Crystal  System  Functional  Remark  Result
tetragonal (P42/nmc) HfO2:Mg with Mg at a cation-site fraction of 3.12% and compensating V_O at an O-site fraction of 1.56%  εxx = εyy = -3% referred to the polar phase's (001) plane, this phase's own lowest-energy orientation, one SQS realization, Hf31MgO63  r2SCAN+rVV10  the tetragonal cell is distorted, and is tetragonal only on average  volume/cation 32.23 Å3; mean of the two in-plane normal stresses (positive in tension) -10.2 GPa
wurtzite GaN with 25% Ca and 12.5% Ta on the cation sublattice  σ = 0, Ga30Ca12Ta6N48 SQS (one configuration), homogeneous P reversal, wurtzite → h-BN-like → inverted wurtzite  r2SCAN+rVV10  -  transition-state volume per cation 25.04 Å3; saddle-point c/a ratio 1.298; calculated Eg (at the transition state) 1.6 eV
HfO2:Si (Pca2₁, Si on 6.25% of cation sites)  Hf30Si2O64 SQS (one configuration), (111) film strained biaxially by -1%, collective polarization reversal, o-t-o path  r2SCAN+rVV10  the tetragonal structure is distorted  transition-state volume per cation 33.03 Å3; calculated Eg (at the transition state) 4.9 eV
tetragonal (P42/nmc) HfO2 with Al on 12.5% of the cation sites and compensating vacancies on 3.12% of the O sites, with the dopants filling adjacent cation planes in turn, normal to the polar phase's a axis  stress-free, Hf28Al4O62 cell  r2SCAN+rVV10  the tetragonal cell is distorted, and is tetragonal only on average  volume/cation 32.49 Å3
tetragonal (P42/nmc) Hf0.5Zr0.5O2 with Ge on 18.8% of the cation sites  stress-free, one quasi-random Hf13Zr13Ge6O64 cell  r2SCAN+rVV10  the tetragonal cell is distorted, and is tetragonal only on average  volume/cation 33.01 Å3
tetragonal (P42/nmc) HfO2 with Ca on 6.25% of the cation sites and compensating vacancies on 3.12% of the O sites  clamped to the polar phase's (001) plane at 0% biaxial strain, in its own lowest orientation, one quasi-random Hf30Ca2O62 cell  r2SCAN+rVV10  the tetragonal cell is distorted, and is tetragonal only on average  volume/cation 33.41 Å3; mean of the two in-plane normal stresses (positive in tension) 1.0 GPa
tetragonal (P42/nmc) HfO2 with Mg on 6.25% of the cation sites and compensating vacancies on 3.12% of the O sites  clamped to the polar phase's (001) plane at 0% biaxial strain, in its own lowest orientation, one quasi-random Hf30Mg2O62 cell  r2SCAN+rVV10  the tetragonal cell is distorted, and is tetragonal only on average  volume/cation 33.01 Å3; mean of the two in-plane normal stresses (positive in tension) 1.0 GPa
polar orthorhombic (Pca21) HfO2 with Sr on 3.12% of the cation sites and compensating vacancies on 1.56% of the O sites  (111) film at +2% biaxial strain, one quasi-random Hf31SrO63 cell  r2SCAN+rVV10  -  volume/cation 34.13 Å3; mean displacement of the anions along the polar axis from the cubic fluorite positions 0.260 angstrom; mean of the two in-plane normal stresses (positive in tension) 6.6 GPa